DFT results

* Cs3SrSnCl7 (101) surface (I4mm): r2SCAN+rVV10 surface energy γ 0.20 J/m^2
* CsLuTh3As5 (0001) surface (R3m): GGA-PBE surface energy γ 0.33 J/m^2
* RaAuBi (10-14) surface (P63/mmc): r2SCAN+rVV10 surface energy γ 0.64 J/m^2
* Zr3Al3Si4 (Cmmm), (010) surface: r²SCAN surface energy γ 1.83 J/m^2
* YAl2Si2 (P-3m1), (0001) surface: r²SCAN surface energy γ 0.88 J/m^2
* cubic BiO2 (210) surface, a different cut: GGA-PBE surface energy γ 0.60 J/m^2
* LaPdGe (101) surface (I41md): r²SCAN surface energy γ 1.23 J/m^2
* PdTlPb (010) surface (Fmmm): r²SCAN surface energy γ 0.49 J/m^2
* CaRhGe (101) surface (Pnma): r²SCAN surface energy γ 0.77 J/m^2
* rock-salt ThC (Fm-3m), (100) surface: r2SCAN+rVV10 surface energy γ 1.10 J/m^2
* MAX-phase Hf2SnN (10-12) surface: r²SCAN surface energy γ 1.45 J/m^2
* Pd3ThSe4 (Pm-3n), (211) surface: r2SCAN+rVV10 surface energy γ 0.87 J/m^2
* Ac2OsSiAs (001) surface (P4/nmm): r²SCAN surface energy γ 0.45 J/m^2
* rock-salt ZrC (100) surface: r2SCAN+rVV10 surface energy γ 1.97 J/m^2; vs lab value: ZrC (Fm-3m): mean surface energy = 0.9 J/m²
* RbPtGe2Sb (001) surface (I4mm), a different cut: r2SCAN+rVV10 surface energy γ 0.66 J/m^2
* La2CdSe4 (211) surface (I-42d): r2SCAN+rVV10 surface energy γ 0.65 J/m^2
* IrPt5Sn2 (116) surface (I4mm): r²SCAN surface energy γ 1.22 J/m^2
* TlBePS4 (100) surface (I-4): r2SCAN+rVV10 surface energy γ 0.22 J/m^2
* Lu2NiSi (001) surface (Amm2), spin polarization neglected: GGA-PBE surface energy γ 0.96 J/m^2
* MoBS3 (0001) surface (P-3m1), a different cut: r2SCAN+D4 surface energy γ 0.14 J/m^2
* Zr2Ir (211) surface (I4/mcm): GGA-PBE surface energy γ 1.75 J/m^2
* Rb2Zn3O4 (110) surface (Iba2): r2SCAN+rVV10 surface energy γ 0.53 J/m^2
* BaNiSi (101) surface (Pnma), spin polarization neglected: r²SCAN surface energy γ 0.55 J/m^2
* LiPt (0001) surface (P63/mmc): GGA-PBE surface energy γ 1.17 J/m^2